Calculated properties

SrNi3Ge2 (P63/mmc) by r2SCAN + SOC + Boltzmann transport (remark: the same calculation in r2SCAN missed its lab check) -> ρ<sub>a</sub>(673 K), phonon-limited 21.2 μΩ cm, ρ<sub>ph</sub> along the c axis at 673 K 498 μΩ cm, phonon-limited electrical resistivity at 673 K, averaged over directions 31.1 μΩ cm
monoclinic HfO2 (P21/c), Ti on Hf's site, net spin 1 μB at charge -1 and 2 μB at charge -2 by HSE (remark: the host also self-traps holes; such energies were too low in their lab check) -> vertical transition energy for radiative hole capture, initial charge state -2 4.40 eV
amorphous Al<sub>2</sub>O<sub>3</sub> surface with F at an areal density of 7.2 atoms/nm², surface Al atom (bonded to F and 4 O, and to N of the adsorbate; 1.7 Å below the adsorbate-free surface's top heavy atom) beside intact adsorbed HNMe2, adsorbed at a surface density of 0.90 × 10¹⁴ per cm² by r2SCAN+rVV10 (remark: one small patch, and a learned potential made the glass; the surface is metastable, as it has a lower form) -> r(Al-F) 1.84 Å, shortest Al-O bond distance 1.84 Å, longest Al–O bond length 2.17 Å, distance from surface Al to the bonded N atom of the adsorbate 2.01 Å
Fe in place of Ga at the 180° domain wall on (10-10) in wurtzite GaN, the zigzag inversion boundary IDB*, charge 0, one defect per 99 Å² of wall, wall moving held flat by HSE06 on r2SCAN+rVV10 geometries (remark: not checked against measurements) -> domain-wall step barrier through the defect, easier direction 3.248 eV, energy barrier for the DW to step through the point defect, hard direction of motion 3.305 eV, overall activation energy for the domain wall to cross the defect, easier direction 3.492 eV, maximum cumulative energy rise as the domain wall passes the defect, harder direction 3.497 eV, clean-wall barrier for an equal wall area 3.425 eV
a-SiC:H with 42 at.% H (modeled as Si<sub>40</sub>C<sub>44</sub>H<sub>60</sub>), reaction Si-H + HF → Si-F + H2 of one molecule with one Si-H bond, at one Si–H bond of length 1.5 Å chosen for an energetically low product, with nearest neighbours 1 H and 3 C for the attacked atom and 1 Si for the leaving atom by PBE0-D3(BJ) on r2SCAN+rVV10 geometries (remark: the same calculation in r2SCAN+rVV10 missed its lab check on reaction energies; the glass is a bond-switching model) -> reaction energy ΔE (from the isolated molecule and bare glass, byproduct released as gas, negative if favorable) -1.34 eV
C<sub>2</sub>H<sub>2</sub> adsorbed on hydroxylated α-cristobalite SiO<sub>2</sub>(101) with 4.9 single Si–OH groups per nm², coverage 0.61 per nm², reacted: C2H3O (with OH from the surface, on Si) by HSE06-D3//r2SCAN+rVV10 (remark: the same calculation in r2SCAN+rVV10 missed its lab check; other products may be lower) -> E<sub>ads</sub> for reactive adsorption from the gas phase (negative if exothermic) -0.92 eV
wurtzite AlN with Lu on 33.3% of the cation sites, stress-free, one quasi-random Al32Lu16N48 cell, single domain by LDA (remark: not checked against measurements) -> piezoelectric tensor element e33 2.34 C/m2, piezoelectric tensor element e31 -0.77 C/m2, piezoelectric tensor element e15 -0.32 C/m2, substrate-clamped piezoelectric coefficient (e<sub>31</sub>,f) -2.21 C/m2
bare Mo(110) slab, reaction MoO2Br2 → MoO2Br* + Br* at a full inhibitor layer of (dimethylamino)trimethylsilane (bound by SiMe3(NMe2) → SiC5H14N* + ½ H2; 2.0 per nm²), less one molecule per cell,, 1.54 nm² periodic slab model by r2SCAN+rVV10 (remark: not checked against measurements; other bonds change too) -> ΔE<sub>r</sub> for forming the adsorbed products from the non-interacting reactants -5.96 eV
dimerized Si(100)-(2×1) surface saturated with one H atom per dimer atom, reaction Si-H* + HfCp(OMe)3 → Si-Hf(C5H5)(OMe)2* + MeOH (HfCp(OMe)3 = (cyclopentadienyl)trimethoxohafnium), supercell area 1.18 nm², p<sub>gas</sub> = 10 Pa by transition-state theory on r2SCAN+rVV10 (remark: this method missed its lab check on sticking probabilities; with estimated vibrations) -> log10 of the pre-exponential factor for the reaction from the adsorbed state in s⁻¹ at 250 °C 11.4, log k (base 10, k in s⁻¹) for the surface reaction from the adsorbed state at 250 °C 0.3
encounter complex in the gas-phase protolytic reaction of AlF<sub>3</sub> with N<sub>2</sub>H<sub>4</sub> yielding Al(NH<sub>2</sub>NH)F<sub>2</sub> and HF, multiplicity: singlet by PBE0-D3(BJ)//ωB97X-D3(BJ) (remark: not checked against measurements) -> enthalpy at 298 K with respect to the infinitely separated reactants -171.2 kJ/mol
Al-substituted rutile TiO<sub>2</sub> (8-f.u. supercell, 2 Al_Ti, 1 oxygen vacancy), coherent epitaxial (110) film on SnO<sub>2</sub>, most stable of the arrangements tested, P1 structure by GGA-PBEsol (remark: not checked against measurements) -> calculated band gap E<sub>g</sub> 2.34 eV
Ir(111), with a quarter layer of O in fcc hollows (2×2), reaction Pt(MeCp)Me3 → C9H15Pt* + H* (dissociative adsorption), 1.02 nm² simulation cell by rev-vdW-DF2//r2SCAN+rVV10 (remark: not checked against measurements) -> adsorption energy before reaction (negative if bound) -1.20 eV, energy of reaction, from isolated reactants to product -0.59 eV, reaction energy at the most stable site found, from separated reactants to product -1.02 eV